Calculated properties

defect chalcopyrite HgGa2S4 in I-4 by r2SCAN => binding energy of a hydrogen-like donor 26.3 meV, orbital radius of a hydrogen-like donor 24.4 Å, static permittivity that screens a point charge 11.2
Sc2Se2S in Fddd by r²SCAN+rVV10 => binding energy of a hydrogen-like donor 19.5 meV, orbital radius of a hydrogen-like donor 17.5 Å, static permittivity that screens a point charge 20.4
orthorhombic antiperovskite Ca3GeO in Pnma by r2SCAN => binding energy of a hydrogen-like donor 2.8 meV, orbital radius of a hydrogen-like donor 84.2 Å, static permittivity that screens a point charge 29.2
tetragonal BaO2 by r2SCAN => binding energy of a hydrogen-like donor 82.5 meV, orbital radius of a hydrogen-like donor 6.63 Å, static permittivity that screens a point charge 14.0